DFT-PBEsol run on In₄GaSc₃N₈ (space group P3m1) finished: volume per atom = 14.5 A^3/atom
DFT-PBEsol run on SiGe₂N₄ (space group P2₁/m), +1.5% biaxial strain in the (001) plane, other dimensions held finished: calculated E_gap = 2.42 eV
DFT-PBEsol run on TiSi (space group Fm-3m) finished: volume per atom = 16.0 A^3/atom
PET-OMat-S (machine-learned potential) run on NbRuB (space group P-62m) finished: lowest ω_opt(Γ) (< 0 if imaginary) = 156.5 cm^-1
PET-MAD-S 1.6 (machine-learned potential) run on 9R lithium metal, +1% uniaxial strain along [0001] (remark: without LO-TO splitting) finished: highest phonon wavenumber at q = 0 (without LO–TO splitting) = 267 cm^-1
DFT-PBEsol run on hcp copper (space group P6₃/mmc), -1.2% biaxial strain in the (11-20) plane (remark: without LO-TO splitting) finished: highest phonon wavenumber at q = 0 (without LO–TO splitting) = 275 cm^-1
HSE06@PBE run on SnGeBi₄Te₈, nanosheet finished: calculated direct band gap = 1.278 eV
LDA+U run on CdZnO₂ (space group Cmmm) finished: volume per atom = 14.1 A^3/atom